| Compound | Space group | Case | Method | Remark | Highest phonon wavenumber at q = 0 (without LO–TO splitting) [1/cm] |
|---|---|---|---|---|---|
| Al2SeS | - | sheet | PET-OMat-S (machine-learned potential) | without LO-TO splitting | 458 |
| Pt2Si | I4/mmm | +1.5% uniaxial strain along [001] | CHGNet 0.3.0 (machine-learned potential) | without LO-TO splitting | 224 |